- AgBO2 (space group C2/c): PBEsol+D3(BJ) calculated band-gap energy 1.66 eV
- BiSb7O4S8 (space group I4mm): HSE06+D3(BJ) (remark: doubtful) calculated band-gap energy 0.52 eV
- Ag2CdGeTe3S (space group P1): revPBE0 calculated band-gap energy 1.74 eV
- CdSnZnO3(010) slab (space group P2_1/m), 4.4 Å thick film: DFT-HSE06 calculated band-gap energy 2.49 eV
- MgScIrNi(110) slab (space group F-43m), 11.0 Å thick film: DFT-HSE06 calculated band-gap energy 0.00 eV
- Sr2Ni2S5O (space group Amm2): DFT-HSE06 calculated band-gap energy 0.00 eV
- TlAlPo2(101) slab (space group I4/mcm), 8.1 Å thick film: HSE12 calculated band-gap energy 1.73 eV
- CsMnBiCl6 (space group P312): PBEsol+DMFT calculated band-gap energy 4.22 eV
- ZrAg4(001) slab (space group Immm), 21.8 Å thick film: DFT-PBEsol calculated band-gap energy 0.00 eV
- KLuO2 (space group R-3m), (11-20) surface, 5.0 Å film: DFT-HSE06 calculated band-gap energy 2.77 eV
- Rb2NaAs (space group Cmcm): HSEsol calculated band-gap energy 0.62 eV
- Hf3RhPd2Al3(10-10) slab (space group P-62m), 6.2 Å thick film: DFT-PBEsol calculated band-gap energy 0.00 eV
- La3Pt4Ge2 (space group C2/m): DFT-HSE06 calculated band-gap energy 0.00 eV
- LiSnBr3 (space group Cmc2_1), sheet, 1-layer slab: r2SCAN+rVV10 calculated band-gap energy 3.12 eV
- HCdOF (space group Pmn21), (010) surface, 11.0 Å film: HSE12s calculated band-gap energy 4.29 eV
- CdZn2SSe2(100) slab (space group I-4m2), 8.0 Å thick film: HISS calculated band-gap energy 2.97 eV
- IrRhAl2(110) slab (space group Fm-3m), 10.5 Å thick film: BEEF-vdW calculated band-gap energy 0.00 eV
- W5Ta2Mo2 (space group Immm): OFR2 calculated band-gap energy 0.00 eV
- TiVO4(001) slab (space group C2/m), 12.3 Å thick film: DFT-HSE06 calculated band-gap energy 2.09 eV
- PbAt2 (space group R-3m): DFT-HSE06 calculated band-gap energy 2.11 eV
- MnCu2Zn6(010) slab (space group C2/m), 3.8 Å thick film: HSE12 (remark: not the ground state) calculated band-gap energy 0.00 eV
- Rb2NiSb2(100) slab (space group Cmcm), 7.3 Å thick film: DFT-HSE06 calculated band-gap energy 1.37 eV
- RbMg2Hg2As3 (space group Pmmm): r2SCANh calculated band-gap energy 0.58 eV
- Sc2Se3 (space group P2_1/m): DFT-PBEsol calculated band-gap energy 0.77 eV; vs experiment: Sc2Se3 (Fddd): band gap 2.13 eV